Simulation summary

r²SCAN+rVV10 run on amorphous SiO2 with 4.1 OH per nm², reaction O-H* + O-Co(C5H5)* → (O)2Co* + CpH (later ligand exchange; following O-H* + CoCp2 → O-Co(C5H5)* + CpH; the grafted Co is bonded to one O and one OH of the surface), 1.45 nm² cell (remark: one patch of a glass that a learned potential made) finished: Bader partial charge of the reacting oxygen atom at the transition state = -1.46 e, Bader partial charge of the reacting hydrogen atom at the transition state = 0.39 e, Bader partial charge of the reacting cobalt atom at the transition state = 1.24 e